| Formula | Case | Method | Remark | Segregation energy from an interstitial site in bulk Ir (negative if bound) (most stable site) [eV] |
|---|---|---|---|---|
| interfacial B at coincident Ir(111)/TiN(001) | one solute atom per 1.02 nm², matched at 16:11 surface cells, rotated by 4.3°, TiN strained by 3.6% and 0.3% | RPBE | not checked against measurements; an idealized interface, with no sites tried inside the TiN | -2.30 |